First-principles data

Crystal & Space group & System & Theory & Remark & Result & observed \\
\hline
Sc3AlInN5 & Cm & - & DFT (r2SCAN) & - & hole mass (harmonic mean over directions) 0.639 m_e; energy of mixing from Sc3In2N5 and Sc3Al2N5 in the C2/m structure 27.99 meV/atom & - \\
GeSnSi2O8 & P2/m & - & DFT (PBEsol) & - & hole mass (harmonic mean over directions) 1.328 m_e; shear modulus (Hill average) 145.3 GPa; Young's modulus (Hill average) 365.4 GPa; highest zone-centre vibration of the computed cell 891.6 cm⁻¹; energy of mixing from GeSi3O8 and GeSn3O8 in the P2/m structure 70.13 meV/atom & - \\
delta-gallium monoselenide & - & two-dimensional crystal, 1 layer & r²SCAN+D4 & - & hole mass (harmonic mean over directions) 2.765 m_e & - \\
CsGaS2-mC16 & C2/c & - & DFT (PBEsol) & - & hole mass (harmonic mean over directions) 1.952 m_e; shear modulus (Hill average) 7.88 GPa; Young's modulus (Hill average) 20.28 GPa; Poisson's ratio (Hill average) 0.287; longitudinal speed of sound in a polycrystal 2.689 km/s; transverse speed of sound in a polycrystal 1.469 km/s & - \\
Na3TaNb2O9 & Amm2 & - & DFT (PBEsol) & doubtful & hole mass (harmonic mean over directions) 1.662 m_e & - \\
SnZnSe2 & R3m & two-dimensional crystal, 1 layer & PBE+D3(BJ) & - & hole mass (harmonic mean over directions) 0.233 m_e & - \\
Sc2AlGa3As6 & P31m & - & DFT (PBEsol) & doubtful & hole mass (harmonic mean over directions) 0.224 m_e & - \\
ScAlO3 & R3c & - & DFT (PBEsol) & - & hole mass (harmonic mean over directions) 1.062 m_e; shear modulus (Hill average) 103.3 GPa; Young's modulus (Hill average) 262.3 GPa; elastic constant C11 383.4 GPa; elastic constant C12 178.1 GPa; elastic constant C13 99.48 GPa & ScAlO3 (perovskite, Pnma): shear modulus 140 GPa (isotropic aggregate value) \\
ordered Sn0.5Ge0.5Se & P21/m & two-dimensional crystal, 2 layers & SCAN & - & hole mass (harmonic mean over directions) 0.250 m_e & - \\
indium(II) telluride & R3m & two-dimensional crystal, 3 layers & PBE+D3 & - & hole mass (harmonic mean over directions) 0.878 m_e & - \\
GaAl4P5 & Imm2 & - & DFT (LDA) & - & hole mass (harmonic mean over directions) 0.306 m_e & - \\
ZrSSe & P3m1 & two-dimensional crystal, 2 layers & rev-vdW-DF2 & - & hole mass (harmonic mean over directions) 0.208 m_e & - \\
KRb3Pd6Te8 & C2 & - & DFT (PBE) & - & hole mass (harmonic mean over directions) 0.738 m_e; energy of mixing from Rb2Pd3Te4 and K2Pd3Te4 in the Fddd structure 0.612 meV/atom & - \\
WMoTeSSe2 & Pm & - & optB88-vdW & - & hole mass (harmonic mean over directions) 1.058 m_e & - \\
Hf2ZrTiO8 & C222 & - & GLLB-SC & doubtful & hole mass (harmonic mean over directions) 3.055 m_e & - \\
Cd3Hg3Be5ZnS12 & P31m & - & DFT (LDA) & - & hole mass (harmonic mean over directions) 0.331 m_e & - \\
NaY2CuS4 & Cmcm & - & r²SCAN+D3(BJ)-ATM & - & hole mass (harmonic mean over directions) 0.744 m_e & - \\
rhombohedral indium(II) selenide & - & two-dimensional crystal, 2 layers & DFT (LDA) & doubtful & hole mass (harmonic mean over directions) 2.209 m_e & - \\
Ga4TeSeS2 & Pm & - & DFT (PBE) & - & hole mass (harmonic mean over directions) 0.814 m_e; shear modulus (Hill average) 15.23 GPa; Young's modulus (Hill average) 39.51 GPa; highest zone-centre vibration of the computed cell 341.0 cm⁻¹; energy of mixing from Ga2SeS and Ga2TeS in the Pmn21 structure 6.282 meV/atom; Poisson's ratio (Hill average) 0.297 & - \\
2H-cadmium diiodide & - & two-dimensional crystal, 2 layers & PBE+D3(BJ) & - & hole mass (harmonic mean over directions) 0.593 m_e & - \\
ordered GaTe0.5Se0.5 & P63mc & two-dimensional crystal, 2 layers & r²SCAN+D3(BJ) & - & hole mass (harmonic mean over directions) 0.206 m_e & - \\
KLiNb2O6 & R3 & - & DFT (PBEsol) & doubtful & hole mass (harmonic mean over directions) 2.426 m_e & - \\
In2AlGaO6 & Pm & - & DFT (LDA) & doubtful & hole mass (harmonic mean over directions) 1.887 m_e & - \\
In2Al5AsSb6 & Cm & - & DFT (LDA) & - & hole mass (harmonic mean over directions) 0.130 m_e & - \\
Rb5Ca2As3 & I4/mmm & - & DFT (r2SCAN) & - & hole mass (harmonic mean over directions) 0.641 m_e; shear modulus (Hill average) 12.88 GPa; Young's modulus (Hill average) 32.09 GPa; elastic constant C11 41.15 GPa; elastic constant C12 14.26 GPa; elastic constant C13 10.80 GPa & - \\
Zn2Ni2TiSiO8 & Imm2 & - & r²SCAN+rVV10 & - & hole mass (harmonic mean over directions) 1.477 m_e; largest spin moment on one atom 1.633 μB; energy of mixing from Ni4TiSiO8 and Zn4TiSiO8 in the F-43m structure 0.619 meV/atom & - \\
Ga2Te2ClI & P2/m & sheet, 4 layers & PBE+D3(BJ) & - & hole mass (harmonic mean over directions) 0.442 m_e & - \\
In2GaAl3Sb5As & Cm & - & DFT (r2SCAN) & - & hole mass (harmonic mean over directions) 0.122 m_e; energy of mixing from In2GaAl3Sb6 and In2GaAl3As6 in the Cm structure 7.477 meV/atom & - \\
Cd2HgCl6 & C2/m & - & DFT (LDA) & - & hole mass (harmonic mean over directions) 1.356 m_e; shear modulus (Hill average) 11.25 GPa; Young's modulus (Hill average) 29.61 GPa & - \\
MgZn2Si3N6 & Cm & - & PBE+D3(BJ) & doubtful & hole mass (harmonic mean over directions) 0.714 m_e & - \\
HfZrCl8 & P2 & - & DFT (LDA) & doubtful & hole mass (harmonic mean over directions) 1.991 m_e & - \\
Na6AgAuO2 & Fm-3m & - & DFT (PBE) & - & hole mass (harmonic mean over directions) 0.464 m_e; energy of mixing from Na3AuO and Na3AgO in the Pm-3m structure 0.066 meV/atom & - \\